Compound	Space group	Case	Functional	Remark	Result
ZnAg6Ca2	No. 164	-	r²SCAN+D3(BJ)-ATM	-	heat of formation -0.19 eV atom⁻¹
CoFe3Mn	No. 8	-	MACE-MPA-0 (machine-learned potential)	-	heat of formation 0.04 eV atom⁻¹
TiSi2NbC4	No. 156	neutral Nb vacancy defect, simulation box of 32 atoms	r2SCAN	-	N(E) within ~0.4 eV of E_F 0.181 states/eV per atom
Cu3TlSe2	-	(100) film, roughly 14 Å in thickness, outermost Se sites occupied by Te	HSE12s	doubtful: this k-mesh is coarse for a metal	electron work function 3.93 eV